Relaxed structures from a DFT study of interstitial V at the Lomer edge dislocation in Si (Fd-3m)

They can include metastable forms and reference structures, such as a clean host or a free molecule. Learned potentials proposed many of the starting structures, and made any amorphous part.

The defect in the dipole's cell (Si560V, net moment 4.9 μB), relaxed in r2SCAN:
561
Lattice="19.118 -19.3038 -1.9265 19.1181 19.3038 1.9234 0 0 15.3992" pbc="T T T"
Si 21.307 -15.763 0.033
Si 19.663 -11.685 0.007
Si 23.491 -11.703 0.002
Si 12.157 -11.552 0.002
Si 15.914 -11.644 0.007
Si 25.467 -10.354 -0.001
Si 10.215 -10.293 0
Si 14.065 -10.268 0.001
Si 17.803 -10.284 0.003
Si 21.581 -10.304 0
Si 8.271 -6.467 0
Si 12.113 -6.458 0
Si 15.827 -6.289 0
Si 19.535 -6.174 -0.002
Si 23.4 -6.153 -0.003
Si 27.338 -6.05 -0.003
Si 31.237 -6.086 -0.002
Si 10.188 -5.229 0
Si 6.484 -5.016 0
Si 13.895 -5.008 0
Si 17.582 -4.798 -0.001
Si 21.401 -4.791 -0.003
Si 33.281 -4.801 -0.001
Si 25.292 -4.736 -0.004
Si 29.292 -4.604 -0.003
Si 8.982 -1.232 -0.001
Si 11.37 -1.227 0.001
Si 34.544 -0.998 -0.002
Si 14.983 -0.754 -0.001
Si 32.039 -0.84 -0.002
Si 5.348 -0.741 0.001
Si 18.861 -0.699 -0.002
Si 22.741 -0.664 -0.003
Si 1.367 -0.62 0.002
Si 26.689 -0.566 -0.004
Si 19.314 -17.081 0.075
Si 17.528 -15.643 0.078
Si 18.849 -18.563 1.897
Si 23.437 -13.09 1.939
Si 15.846 -12.95 1.935
Si 10.204 -9.009 1.923
Si 14.056 -8.987 1.927
Si 17.792 -8.953 1.928
Si 29.302 -8.95 1.926
Si 21.566 -8.923 1.927
Si 25.454 -8.926 1.926
Si 8.268 -7.746 1.924
Si 12.127 -7.732 1.924
Si 15.898 -7.599 1.926
Si 19.638 -7.536 1.925
Si 23.484 -7.547 1.924
Si 27.378 -7.488 1.926
Si 10.178 -3.982 1.923
Si 6.559 -3.709 1.922
Si 13.797 -3.704 1.923
Si 17.391 -3.443 1.922
Si 21.219 -3.422 1.921
Si 25.159 -3.342 1.922
Si 29.263 -3.164 1.942
Si 8.487 -2.467 1.924
Si 11.868 -2.468 1.922
Si 4.948 -2.088 1.921
Si 15.402 -2.087 1.924
Si 19.205 -2.041 1.923
Si 23.065 -2.014 1.923
Si 27.056 -1.908 1.93
Si 7.945 1.898 1.923
Si 12.457 1.9 1.925
Si 3.954 2.042 1.927
Si 16.465 2.028 1.925
Si 20.334 2.059 1.923
Si 24.146 2.099 1.923
Si 31.104 2.395 1.915
Si 27.706 2.47 1.913
Si 10.203 3.111 1.923
Si 14.357 3.343 1.926
Si 6.06 3.353 1.923
Si 18.313 3.438 1.926
Si 22.15 3.462 1.924
Si 25.761 3.71 1.915
Si 33.042 3.695 1.893
Si 29.429 3.956 1.893
Si 8.261 7.481 1.925
Si 12.134 7.474 1.925
Si 16.045 7.564 1.926
Si 19.892 7.562 1.925
Si 23.628 7.625 1.922
Si 27.404 7.743 1.922
Si 10.196 8.912 1.925
Si 14.061 8.919 1.925
Si 17.964 8.95 1.925
Si 21.733 8.988 1.923
Si 25.474 9.008 1.923
Si 23.67 13.008 1.924
Si 16.081 13.112 1.925
Si 19.953 13.123 1.925
Si 18.066 14.493 1.925
Si 21.904 14.499 1.924
Si 17.654 -14.359 2.002
Si 21.448 -14.427 1.96
Si 19.6 -13.02 1.954
Si 33.33 -3.507 2.013
Si 35.3 -2.111 1.959
Si 31.48 -2.016 1.971
Si 34.81 2.162 1.994
Si 19.203 -17.236 3.842
Si 21.227 -15.847 3.847
Si 12.154 -11.567 3.839
Si 10.216 -10.303 3.841
Si 8.27 -6.471 3.849
Si 12.109 -6.456 3.847
Si 15.825 -6.285 3.849
Si 19.535 -6.17 3.848
Si 23.403 -6.147 3.846
Si 10.185 -5.228 3.848
Si 6.483 -5.017 3.847
Si 13.892 -5.006 3.848
Si 17.581 -4.796 3.848
Si 21.402 -4.788 3.848
Si 25.295 -4.733 3.849
Si 8.998 -1.237 3.848
Si 11.381 -1.234 3.849
Si 5.399 -0.76 3.846
Si 14.983 -0.755 3.849
Si 1.524 -0.695 3.843
Si 18.859 -0.699 3.848
Si 22.735 -0.662 3.847
Si 35.881 -0.689 3.816
Si 31.975 -0.581 3.829
Si 26.681 -0.544 3.847
Si 7.539 0.549 3.847
Si 12.846 0.551 3.85
Si 3.597 0.68 3.845
Si 20.674 0.717 3.849
Si 34.124 0.78 3.838
Si 28.156 1.236 3.846
Si 10.201 4.57 3.85
Si 18.127 4.806 3.85
Si 21.949 4.817 3.848
Si 25.641 5.016 3.84
Si 33.076 4.997 3.848
Si 29.367 5.207 3.829
Si 19.993 6.194 3.849
Si 23.706 6.306 3.844
Si 27.437 6.449 3.834
Si 31.281 6.451 3.832
Si 21.724 10.328 3.848
Si 25.463 10.296 3.847
Si 19.871 11.748 3.847
Si 23.614 11.687 3.846
Si 18.172 15.924 3.803
Si 22.052 15.882 3.832
Si 20.216 17.292 3.832
Si 17.414 -15.809 3.853
Si 19.662 -11.676 3.873
Si 23.49 -11.7 3.861
Si 15.896 -11.644 3.86
Si 25.467 -10.353 3.855
Si 14.052 -10.267 3.854
Si 17.793 -10.288 3.852
Si 21.582 -10.298 3.86
Si 27.339 -6.05 3.856
Si 31.226 -6.106 3.879
Si 33.275 -4.855 3.916
Si 29.293 -4.609 3.866
Si 16.795 0.677 3.85
Si 24.549 0.767 3.851
Si 30.538 1.214 3.86
Si 6.182 4.75 3.852
Si 14.229 4.738 3.851
Si 8.242 6.035 3.85
Si 12.165 6.029 3.85
Si 16.123 6.163 3.851
Si 14.052 10.348 3.853
Si 17.957 10.34 3.85
Si 16.029 11.714 3.853
Si 12.115 11.784 3.857
Si 18.062 14.531 5.749
Si 18.846 -18.581 5.774
Si 17.6 -14.455 5.773
Si 21.404 -14.478 5.772
Si 19.553 -13.074 5.772
Si 23.407 -13.12 5.771
Si 15.84 -12.971 5.774
Si 10.208 -9.024 5.773
Si 14.045 -8.98 5.774
Si 29.3 -8.958 5.784
Si 17.784 -8.95 5.773
Si 21.572 -8.906 5.772
Si 25.459 -8.92 5.775
Si 8.272 -7.754 5.773
Si 12.119 -7.729 5.773
Si 15.892 -7.596 5.774
Si 19.634 -7.534 5.772
Si 23.491 -7.538 5.773
Si 27.382 -7.487 5.779
Si 10.192 -3.985 5.774
Si 6.581 -3.717 5.773
Si 13.805 -3.706 5.774
Si 17.395 -3.442 5.772
Si 21.225 -3.419 5.771
Si 33.455 -3.374 5.776
Si 25.173 -3.333 5.771
Si 29.315 -3.121 5.772
Si 8.502 -2.47 5.774
Si 11.879 -2.468 5.774
Si 4.981 -2.094 5.773
Si 15.407 -2.086 5.774
Si 19.209 -2.039 5.773
Si 23.071 -2.01 5.773
Si 35.56 -2.029 5.765
Si 27.072 -1.892 5.773
Si 31.58 -1.911 5.773
Si 7.938 1.896 5.773
Si 12.453 1.898 5.775
Si 3.938 2.029 5.773
Si 16.458 2.028 5.775
Si 20.32 2.059 5.773
Si 24.119 2.102 5.773
Si 34.551 2.11 5.773
Si 27.648 2.478 5.768
Si 31.03 2.469 5.777
Si 10.197 3.108 5.774
Si 6.045 3.347 5.773
Si 14.352 3.342 5.776
Si 18.304 3.438 5.775
Si 22.132 3.463 5.775
Si 25.722 3.721 5.771
Si 32.947 3.719 5.783
Si 29.343 3.985 5.771
Si 8.26 7.479 5.777
Si 12.133 7.472 5.777
Si 16.046 7.563 5.776
Si 19.892 7.561 5.774
Si 23.629 7.622 5.77
Si 27.406 7.731 5.763
Si 10.196 8.91 5.779
Si 14.062 8.917 5.778
Si 17.964 8.95 5.775
Si 21.735 8.987 5.771
Si 25.477 9.001 5.767
Si 23.665 13.012 5.766
Si 16.099 13.106 5.785
Si 19.944 13.139 5.757
Si 21.902 14.51 5.761
Si 19.203 -17.236 7.705
Si 17.414 -15.809 7.694
Si 21.226 -15.847 7.698
Si 19.66 -11.676 7.673
Si 23.487 -11.703 7.683
Si 12.152 -11.566 7.711
Si 15.895 -11.641 7.687
Si 25.464 -10.358 7.69
Si 10.213 -10.3 7.708
Si 14.05 -10.266 7.695
Si 17.792 -10.287 7.694
Si 21.58 -10.3 7.684
Si 8.277 -6.473 7.697
Si 12.113 -6.457 7.7
Si 15.828 -6.285 7.699
Si 19.538 -6.169 7.696
Si 23.409 -6.143 7.697
Si 31.269 -6.06 7.698
Si 27.356 -6.035 7.697
Si 10.19 -5.229 7.7
Si 6.492 -5.021 7.698
Si 13.895 -5.006 7.699
Si 17.584 -4.796 7.697
Si 21.407 -4.788 7.696
Si 33.334 -4.765 7.698
Si 25.304 -4.727 7.697
Si 29.32 -4.581 7.697
Si 9.002 -1.238 7.699
Si 11.384 -1.236 7.7
Si 5.405 -0.762 7.699
Si 14.983 -0.755 7.699
Si 1.533 -0.701 7.7
Si 18.857 -0.699 7.698
Si 22.732 -0.66 7.697
Si 35.905 -0.673 7.698
Si 31.98 -0.555 7.698
Si 26.676 -0.542 7.697
Si 7.541 0.548 7.699
Si 12.847 0.55 7.7
Si 3.599 0.674 7.699
Si 16.794 0.677 7.7
Si 20.671 0.718 7.699
Si 24.543 0.771 7.699
Si 34.112 0.769 7.698
Si 28.14 1.244 7.696
Si 30.523 1.233 7.7
Si 10.196 4.567 7.699
Si 6.17 4.742 7.698
Si 14.226 4.736 7.701
Si 18.124 4.806 7.7
Si 21.942 4.818 7.699
Si 25.626 5.024 7.699
Si 33.039 5.036 7.698
Si 29.336 5.235 7.699
Si 8.233 6.028 7.697
Si 12.161 6.025 7.7
Si 16.12 6.161 7.701
Si 19.989 6.195 7.7
Si 23.695 6.313 7.7
Si 27.412 6.469 7.7
Si 31.251 6.477 7.698
Si 14.058 10.347 7.704
Si 17.966 10.335 7.703
Si 21.724 10.332 7.691
Si 25.466 10.289 7.695
Si 16.043 11.708 7.707
Si 23.617 11.687 7.692
Si 12.113 11.772 7.72
Si 19.87 11.757 7.688
Si 18.283 15.868 7.695
Si 22.107 15.854 7.696
Si 20.296 17.262 7.694
Si 17.653 -14.359 9.545
Si 21.447 -14.428 9.586
Si 23.436 -13.092 9.606
Si 19.6 -13.02 9.592
Si 15.847 -12.947 9.611
Si 10.202 -9.007 9.627
Si 14.055 -8.985 9.622
Si 17.791 -8.952 9.619
Si 29.298 -8.959 9.609
Si 21.566 -8.922 9.615
Si 25.453 -8.928 9.614
Si 8.266 -7.743 9.627
Si 12.126 -7.731 9.625
Si 15.897 -7.597 9.623
Si 19.638 -7.535 9.619
Si 23.484 -7.547 9.617
Si 27.378 -7.492 9.612
Si 10.191 -3.985 9.625
Si 6.581 -3.718 9.624
Si 13.805 -3.707 9.625
Si 17.395 -3.443 9.623
Si 21.224 -3.421 9.621
Si 33.454 -3.374 9.621
Si 25.172 -3.333 9.621
Si 29.315 -3.121 9.621
Si 8.502 -2.47 9.624
Si 11.879 -2.469 9.626
Si 4.981 -2.095 9.626
Si 15.407 -2.087 9.624
Si 19.209 -2.041 9.623
Si 23.07 -2.011 9.621
Si 35.559 -2.029 9.63
Si 27.071 -1.892 9.621
Si 31.578 -1.911 9.623
Si 7.938 1.896 9.625
Si 12.453 1.898 9.625
Si 3.937 2.028 9.625
Si 16.458 2.027 9.625
Si 20.32 2.059 9.624
Si 24.119 2.102 9.624
Si 34.55 2.111 9.623
Si 27.648 2.478 9.624
Si 31.03 2.468 9.623
Si 10.197 3.108 9.625
Si 6.045 3.346 9.623
Si 14.352 3.341 9.626
Si 18.304 3.438 9.626
Si 22.132 3.463 9.625
Si 25.722 3.72 9.625
Si 32.947 3.719 9.614
Si 29.343 3.985 9.626
Si 8.253 7.469 9.622
Si 12.133 7.468 9.625
Si 16.048 7.561 9.626
Si 19.896 7.56 9.626
Si 23.624 7.63 9.626
Si 27.402 7.737 9.634
Si 10.187 8.895 9.623
Si 14.064 8.913 9.625
Si 17.97 8.945 9.626
Si 21.729 8.999 9.626
Si 25.473 9.009 9.629
Si 23.681 12.999 9.622
Si 16.112 13.12 9.625
Si 19.974 13.112 9.624
Si 18.105 14.494 9.624
Si 21.923 14.494 9.623
Si 18.849 -18.564 9.651
Si 19.312 -17.082 11.474
Si 21.306 -15.764 11.512
Si 17.526 -15.644 11.467
Si 19.662 -11.684 11.538
Si 23.49 -11.703 11.54
Si 12.157 -11.551 11.547
Si 15.914 -11.643 11.541
Si 25.467 -10.355 11.543
Si 14.065 -10.267 11.547
Si 17.803 -10.283 11.544
Si 21.581 -10.304 11.542
Si 15.827 -6.288 11.549
Si 19.535 -6.174 11.546
Si 23.4 -6.152 11.543
Si 27.337 -6.053 11.535
Si 31.224 -6.107 11.516
Si 33.273 -4.855 11.479
Si 17.583 -4.798 11.548
Si 21.402 -4.791 11.546
Si 25.293 -4.737 11.541
Si 29.291 -4.611 11.527
Si 8.998 -1.237 11.55
Si 14.983 -0.755 11.549
Si 18.858 -0.7 11.548
Si 22.735 -0.662 11.547
Si 26.68 -0.544 11.546
Si 20.673 0.716 11.548
Si 24.549 0.767 11.547
Si 28.156 1.235 11.545
Si 30.538 1.214 11.54
Si 10.2 4.567 11.549
Si 6.18 4.747 11.546
Si 33.078 5.001 11.546
Si 8.24 6.03 11.549
Si 14.057 10.348 11.545
Si 17.964 10.336 11.548
Si 16.042 11.709 11.543
Si 12.111 11.771 11.528
Si 10.215 -10.292 11.55
Si 8.268 -6.465 11.553
Si 12.112 -6.457 11.55
Si 10.187 -5.228 11.551
Si 6.481 -5.013 11.554
Si 13.895 -5.007 11.551
Si 11.381 -1.235 11.551
Si 5.399 -0.761 11.553
Si 1.524 -0.695 11.557
Si 35.881 -0.689 11.579
Si 31.975 -0.582 11.566
Si 7.538 0.549 11.552
Si 12.846 0.55 11.55
Si 3.596 0.679 11.553
Si 16.794 0.676 11.55
Si 34.124 0.78 11.557
Si 14.229 4.736 11.551
Si 18.128 4.806 11.551
Si 21.95 4.817 11.551
Si 25.639 5.019 11.554
Si 29.366 5.208 11.567
Si 12.165 6.026 11.55
Si 16.124 6.161 11.551
Si 19.994 6.194 11.552
Si 23.704 6.31 11.551
Si 27.436 6.451 11.561
Si 31.28 6.452 11.564
Si 21.721 10.335 11.557
Si 25.46 10.301 11.553
Si 23.611 11.695 11.556
Si 19.868 11.759 11.561
Si 18.283 15.868 11.553
Si 22.107 15.853 11.551
Si 20.296 17.262 11.552
Si 33.329 -3.508 13.384
Si 35.298 -2.112 13.436
Si 31.479 -2.017 13.424
Si 34.807 2.161 13.402
Si 18.886 -18.211 13.475
Si 17.652 -14.392 13.472
Si 21.444 -14.437 13.472
Si 23.435 -13.094 13.471
Si 19.593 -13.033 13.472
Si 15.87 -12.942 13.473
Si 10.207 -9.009 13.475
Si 14.058 -8.987 13.474
Si 17.793 -8.956 13.473
Si 29.302 -8.95 13.469
Si 21.567 -8.923 13.471
Si 25.455 -8.926 13.47
Si 8.269 -7.745 13.475
Si 12.129 -7.732 13.475
Si 15.9 -7.6 13.474
Si 19.638 -7.537 13.472
Si 23.484 -7.548 13.47
Si 27.378 -7.488 13.468
Si 10.179 -3.982 13.476
Si 6.558 -3.706 13.479
Si 13.798 -3.705 13.476
Si 17.391 -3.444 13.473
Si 21.218 -3.424 13.471
Si 25.158 -3.344 13.468
Si 29.262 -3.166 13.451
Si 8.487 -2.467 13.474
Si 11.869 -2.467 13.478
Si 4.947 -2.086 13.479
Si 15.402 -2.087 13.474
Si 19.205 -2.042 13.473
Si 23.064 -2.015 13.471
Si 27.055 -1.91 13.462
Si 7.944 1.898 13.476
Si 12.457 1.899 13.475
Si 3.953 2.041 13.472
Si 16.465 2.028 13.475
Si 20.333 2.059 13.474
Si 24.145 2.1 13.474
Si 31.105 2.399 13.482
Si 27.703 2.472 13.477
Si 10.202 3.11 13.476
Si 14.357 3.342 13.476
Si 6.059 3.352 13.474
Si 18.313 3.437 13.476
Si 22.15 3.462 13.475
Si 25.759 3.712 13.479
Si 33.041 3.698 13.5
Si 29.427 3.956 13.503
Si 8.261 7.479 13.471
Si 12.134 7.473 13.473
Si 16.047 7.563 13.475
Si 19.893 7.562 13.476
Si 23.628 7.625 13.475
Si 27.404 7.743 13.475
Si 10.196 8.911 13.47
Si 14.062 8.918 13.472
Si 17.965 8.95 13.476
Si 21.734 8.989 13.476
Si 25.474 9.008 13.475
Si 23.663 13.016 13.483
Si 16.098 13.107 13.464
Si 19.942 13.14 13.492
Si 18.061 14.532 13.5
Si 21.9 14.513 13.488
Si 7.516 0.554 15.399
Si 12.845 0.551 15.4
Si 3.53 0.704 15.4
Si 16.796 0.676 15.4
Si 20.678 0.716 15.398
Si 24.56 0.764 15.398
Si 30.586 1.055 15.4
Si 35.565 1.053 15.398
Si 28.174 1.208 15.393
V 33.005 1.871 15.397
Si 10.203 4.572 15.399
Si 14.23 4.738 15.4
Si 6.185 4.752 15.398
Si 18.129 4.806 15.4
Si 21.951 4.816 15.399
Si 25.641 5.02 15.398
Si 33.08 5.047 15.397
Si 29.365 5.239 15.398
Si 8.244 6.038 15.398
Si 12.166 6.03 15.399
Si 16.124 6.163 15.401
Si 19.994 6.194 15.4
Si 23.705 6.308 15.398
Si 27.428 6.463 15.399
Si 31.277 6.481 15.397
Si 14.052 10.348 15.397
Si 17.956 10.341 15.4
Si 21.724 10.329 15.399
Si 25.463 10.297 15.399
Si 16.029 11.714 15.397
Si 19.87 11.749 15.402
Si 23.614 11.688 15.4
Si 12.115 11.784 15.392
Si 18.171 15.925 15.446
Si 22.051 15.884 15.417
Si 20.215 17.294 15.417
